Within GGA-PBEsol, the band of the rock of GeH3 bonded to Ge (2 modes per cell) at the reacting site after the step GeH4(g) → GeH3* + H* (at the two atoms of one dimer (bare Si and bare Ge)) on H/Si(001)-(2×1) (fully covered apart from the reacting sites) (2.4 nm² per periodic cell) (remark: the product may have lower forms) is found to have a harmonic wavenumber (intensity-weighted mean) of 440 cm-1.
The C–K complex (C_Si–Kᵢ) in α-quartz SiO₂ (charge 0, C1 symmetry, local vibrational mode: the highest of 3, mainly a stretch of O-C) was studied in r²SCAN (remark: its lab check passed, but had no case like this), where its harmonic wavenumber equals 1352 cm-1, its harmonic wavenumber (¹³C in place of ¹²C at the defect's C) equals 1331 cm-1 and its harmonic wavenumber (¹⁸O in place of ¹⁶O at an O 1.32 Å from the defect's C) equals 1320 cm-1.